Q: What does r2SCAN on r2SCAN+rVV10 geometries give for a C atom (bonded to 3 H and N) of intact adsorbed MeNH2 on (2×2)-O/Ru(0001) (0.25 ML, hcp hollow) (coverage = 0.99/nm2)?
A: The ground-state partial charge on C from Bader analysis is 0.33 e, the C Bader charge (core-hole state, incl. hole charge) is -0.81 e and the core-hole-induced increase in the adsorbate's Bader electron count (overestimates CT) is 0.34.

Q: What does r2SCAN on r2SCAN+rVV10 geometries give for a C atom (bonded to H, O and 2 C) of intact adsorbed iPrOH on hydroxylated hexagonal La2O3(0001) (10.0 OH/nm²) (coverage = 0.83/nm2) (remark: one of several forms of this termination; the surface is metastable, as it has a lower form; a little less sure, as it converged slowly)?
A: The C Bader charge (core-hole state, incl. hole charge) is -0.55 e and the core-hole-induced increase in the adsorbate's Bader electron count (overestimates CT) is 0.12.

Q: What does r2SCAN on r2SCAN+rVV10 geometries give for a C atom (in a molecule with no bond to the surface; bonded to 3 C) of intact adsorbed benzaldehyde on trimethylsilylated α-cristobalite SiO2(101) (2.4 OSiMe3/nm², 2.4 OH/nm²) (coverage = 0.61/nm2) (remark: one of several forms of this termination; at best metastable, as a reacted form is lower)?
A: The ground-state partial charge on C from Bader analysis is -0.13 e, the C Bader charge (core-hole state, incl. hole charge) is -1.25 e and the core-hole-induced increase in the adsorbate's Bader electron count (overestimates CT) is 0.08.

Q: What does r2SCAN on r2SCAN+rVV10 geometries give for a C atom (bonded to H and 2 C; one of 5 alike) of intact adsorbed aniline on Cu2O(111) (clean surface) (coverage = 0.81/nm2) (remark: another termination may be more stable; the surface is metastable, as it has a lower form; includes a rearrangement of the slab)?
A: The ground-state partial charge on C from Bader analysis is -0.01 e and the spread of initial-state C 1s binding-energy shifts over like sites (maximum minus minimum) is 0.18 eV.

Q: What does r2SCAN on r2SCAN+rVV10 geometries give for a C atom (bonded to 3 C) of intact adsorbed Pt(MeCp)Me3 on GaN(10-10) (clean surface) (coverage = 1.01/nm2) (remark: partly dissociated, with a bond stretched by over 18%; at best metastable, as a reacted form is lower)?
A: The ground-state partial charge on C from Bader analysis is -0.09 e, the C Bader charge (core-hole state, incl. hole charge) is -1.21 e and the core-hole-induced increase in the adsorbate's Bader electron count (overestimates CT) is 0.27.

Q: What does r2SCAN on r2SCAN+rVV10 geometries give for a C atom (bonded to 3 H and F) of intact adsorbed CH3F on bare α-Al2O3 (0001) substrate (coverage = 0.73/nm2) (remark: less sure, as electrons probably drifted into a level that the hole pulls down)?
A: The C Bader charge (core-hole state, incl. hole charge) is -0.60 e and the core-hole-induced increase in the adsorbate's Bader electron count (overestimates CT) is 0.30.

Q: What does r2SCAN on r2SCAN+rVV10 geometries give for a C atom (bonded to 2 H, C and Ga; one of 2 alike) of intact adsorbed GaEt3 on distorted cubic TaN(100) without adsorbates (coverage = 0.65/nm2) (remark: the thin slab distorts; the surface is metastable, as it has a lower form; the hole is probably overscreened in this small cell)?
A: The C Bader charge (core-hole state, incl. hole charge) is -1.16 e and the core-hole-induced increase in the adsorbate's Bader electron count (overestimates CT) is 0.36.

Q: What does r2SCAN on r2SCAN+rVV10 geometries give for a C atom (in C2CoNO3; bonded to O and Co; one of 2 alike) of the adsorbed product of the step Co(CO)3(NO) → Co(CO)2(NO)* + CO on β-Si3N4 (0001) facet functionalized with NH2 at 6.0/nm² and NH at 6.0/nm² (coverage = 0.67/nm2) (remark: the product may have lower forms; less sure, as electrons probably drifted into a level that the hole pulls down)?
A: The C Bader charge (core-hole state, incl. hole charge) is 0.41 e and the core-hole-induced increase in the adsorbate's Bader electron count (overestimates CT) is 0.19.

Q: What does r2SCAN on r2SCAN+rVV10 geometries give for a C atom (bonded to 3 H and N; one of 4 alike) of intact adsorbed Zr(NEtMe)4 on bare NiSi(010), in the setting Pnma, whose b is the shortest axis (coverage 0.44 per nm²) (remark: the thin slab distorts; the surface is metastable, as it has a lower form; partly dissociated, with a bond stretched by over 18%)?
A: The ground-state partial charge on C from Bader analysis is 0.27 e, the C Bader charge (core-hole state, incl. hole charge) is -0.81 e, the core-hole-induced increase in the adsorbate's Bader electron count (overestimates CT) is 0.43 and the spread of initial-state C 1s binding-energy shifts over like sites (maximum minus minimum) is 0.38 eV.

Q: What does r2SCAN on r2SCAN+rVV10 geometries give for a C atom (bonded to 2 C and N) of intact adsorbed aniline on monoclinic HfO2 with a fluorinated (001) face carrying bridging fluorine at an areal density of 7.6 nm⁻² (coverage = 0.95/nm2) (remark: one of several forms of this termination; the surface is metastable, as it has a lower form)?
A: The ground-state partial charge on C from Bader analysis is 0.40 e, the C Bader charge (core-hole state, incl. hole charge) is -0.88 e and the core-hole-induced increase in the adsorbate's Bader electron count (overestimates CT) is 0.10.